Simulation summary

crystal; symmetry; system; method; result
Be4I5Br3; P1; -0.5% biaxial strain in the (001) plane; HSE06@PBE; calculated band gap 5.31 eV
NbAs; Fm-3m; -; PBE; "density of states within about 0.2 eV of the Fermi level 0.915 states/eV per atom; mean Fermi velocity 5.306 10⁵ m/s"